According to HSE06 (partly with r2SCAN force constants) + T-matrix, an interstitial Cu atom (Cu_i) in β-SiC (charge state +1) (remark: not checked against measurements; the defect's scattering is probably a little low; a weak resonance can come from the cell's size) has a resonance frequency for phonon scattering of 4.9 THz.